Computed values

Task: estimate the transition-state theory on rev-vdW-DF2//r²SCAN+rVV10 (no better than guessing on published processes) result for the initial uptake of bis(cyclopentadienyl)ruthenium after the inhibitor (dimethylamino)trimethylsilane (100 Pa; a layer with a one-molecule gap in each cell wherever it stays) on clean TiN(100) versus amorphous SiO2 with a surface OH density of 4.1 per nm² (partial pressure of the precursor: 10 Pa) (remark: this method missed its lab check on sticking probabilities; first steps on ideal surfaces, not a film's selectivity; one patch of a glass that a learned potential made; the limits are for a further step that takes 1 s or no time; the slab has a lower form; this approach missed its lab check on selectivity; uptake on SiO2 may be too high; uptake on TiN(100) may be too high).
Answer: lower limit of lg(r_TiN(100)/r_SiO2) at 150 °C 12.1, lower limit of lg(r_TiN(100)/r_SiO2) at 250 °C 9.9, upper bound on log10(r_TiN(100)/r_SiO2) at 150 °C 17.1 and upper bound on log10(r_TiN(100)/r_SiO2) at 250 °C 14.0